Computed values

rhombohedral VGaO$_3$ (#148) by GGA-PBEsol -> net magnetization 0.40 μ_B/atom
PdNi (R-3m), (10-10) surface, 6.2 Å film by GGA-PBE -> net magnetization 0.53 μ_B/atom
L21 Co$_2$FeAl by GGA-PBEsol -> net magnetization 1.24 μ_B/atom [expt.: saturation moment per atom 1.3 μB (Heusler)]
tetragonal Fe$_2$CoNi (1 1 0) surface (#123), 4.1 Å thick film by GGA-PBEsol -> net magnetization 2.06 μ_B/atom
CrSb2 (Pnnm), (001) surface, 7.9 Å film by GGA-PBEsol -> net magnetization 1.06 μ_B/atom
trigonal InTiAs$_2$ (11$\bar{2}$0) surface (#156), 8.4 Å thick film by GGA-PBEsol -> net magnetization 0.05 μ_B/atom
tetragonal Ni$_3$Fe (#139) by DFT-LDA -> net magnetization 1.09 μ_B/atom [expt.: Fe0.25Ni0.75 (Pm-3m): saturation moment per atom 1.22 μB (single crystal, 300 K, atomically ordered, volume magnetization)]
CoFe (R-3m), (11-20) surface, 3.7 Å film by GGA-PBEsol -> net magnetization 2.26 μ_B/atom